1. Pt$_{2}$Se$_{3}$Te in #156: rVV10 atomic volume 23 Å3/atom